Calculated properties

1. (101) surface of α-cristobalite SiO₂ with 4.9 Q³ silanols per nm², reaction O-AlMe(OH)* + H2O → O-Al(OH)2* + CH4 (co-reactant's ligand exchange; following O-H* + AlMe3 → O-AlMe2* + CH4 and then O-AlMe2* + H2O → O-AlMe(OH)* + CH4; the grafted Al is bonded to one O and one OH of the surface), A_cell = 1.63 nm²: HSE06-D3(BJ)//r2SCAN+rVV10 (remark: not checked against measurements; includes a rearrangement of the surface) adsorption energy before reaction (negative if bound) -1.08 eV
2. m-hafnium oxide, Ba_Hf–Ta_Hf complex, most stable configuration of each charge state: hybrid DFT (HSE06) (remark: the spin is unsure; the pair may not be bound; the supercell may bias an open shell's anisotropy; not checked against measurements) lowest principal value of the elastic dipole (positive if it expands the crystal) (charge -3, Fermi level at the valence band top) 19.4 eV, middle principal value of the elastic dipole (positive if it expands the crystal) (charge -3, Fermi level at the valence band top) 26.6 eV, highest principal value of the elastic dipole (positive if it expands the crystal) (charge -3, Fermi level at the valence band top) 40.4 eV